- trigonal AlNb3CN (space group P-3m1): HSE06 calculated band gap 0.00 eV